PtPdTe2Se2 (Pm); optB88-vdW; formation energy -0.3 eV/atom
orthorhombic MgGeN2 (No. 33); PBEsol; volume 12 Å³/atom